Simulation summary

crystal & case & functional & remark & result \\
\hline
host O atom near the interface of a-Al2O3 on a-In3GaZn2O8 & 4.2 Å into the amorphous In3GaZn2O8 from interface 2, total charge +1, reaction: O-H → H on another O, sought towards the channel's middle & r2SCAN & one path at one site in one model; the products have a lower arrangement; not checked against measurements & ETS − EFS 0.43 eV; ΔE_rxn -0.22 eV \\
Al(CH3CH(CH2)CH3)3 adsorbed on Al-terminated γ-TiAl(110) & - & rev-vdW-DF2 & this method missed its lab check; some starts fell apart, so it may be short-lived & chemisorption or physisorption energy (negative if bound) -1.12 eV; reaction energy of formation from solid aluminum, gaseous CH4 and gaseous H2 6.68 eV \\
Ru4 cluster on Ag(111) & lowest flat-lying form & r2SCAN+rVV10 & its magnetic state differs between methods & minimum intra-cluster Ru-Ru bond length 2.32 Å; closest contact with a surface Ag atom 2.69 Å; cluster net charge from Bader analysis 0.15 e; Hirshfeld-partitioned net spin moment on the supported cluster 6.4 μB; adhesion energy relative to the free cluster frozen in its supported geometry (positive = bound) 6.70 eV \\
aqueous-phase oxidation by H2O2 of the Si-H bond in silicon modeled as a Si(SiH3)F2-H cluster & 3 further explicit waters, etchant at 1 mol/L, multistep oxidation & B3LYP-D4/C-PCM & this method missed its lab check & ΔG(lower → upper point) at T = 25 °C using the barrier-determining pair from ωB97M-V 75.0 kJ mol⁻¹ \\
CCHCHCHC adsorbed on Ni/Si-terminated NiSi(010) (axes b < a < c) & - & optB88-vdW//rev-vdW-DF2 & the same calculation in rev-vdW-DF2 missed its lab check; the surface itself rearranges & E_form using CH4 gas and H2 gas as references 5.85 eV \\
α-cristobalite SiO2(101) with 4.9 single silanols per nm² & reaction O-Hf(C5H5)(NMe2)2* + O3 → O-Hf(C5H5)(NMe2)(NMeCH2-OOOH)* (oxidant's insertion; following O-H* + HfCp(NMe2)3 → O-Hf(C5H5)(NMe2)2* + HNMe2; the grafted Hf is bonded to one O of the surface), 1.63 nm² cell & RPBE//r2SCAN+rVV10 & not checked against measurements; a barrierless path may exist; a higher saddle may lie on the way; a lower path may exist; an electron probably moves on adsorption; one determinant describes ozone poorly; the surface has already gained unpaired spins & forward reaction barrier from the adsorbed state -0.25 eV; overall energy barrier (largest rise from any state to a later one) 0.00 eV \\
HfF4(100) with one added HfF4 unit & reaction Hf(TMEDA)* + 4 F* → HfF4(TMEDA)(g) (TMEDA = tetramethylethylenediamine) at the added Hf atom (originally bonded to 6 F), 1.52 nm² cell & r2SCAN+rVV10 & not checked against measurements & desorption energy of the volatile etch product 2.99 eV \\
amorphous InGaZnO4 quenched at 3 K/ps & Ga atom (bonded to 4 O; 2.51 Å from the defect) at interstitial H (charge -1; as a hydroxyl; nearest metals Ga at 2.4 Å, Ga at 2.5 Å, Zn at 2.5 Å, Ga at 2.8 Å and In at 2.8 Å) & HSE06 on r2SCAN geometries & such values missed their lab check; a learned potential made the glass; the structure isn't a minimum in HSE06; metals trap two of the electrons, and in HSE06 such forms are almost never as stable as charge +1; includes a lasting rearrangement of the glass; the sign means little, as η is near 1 & ⁷¹Ga NMR quadrupolar coupling parameter C_Q -13.7 MHz \\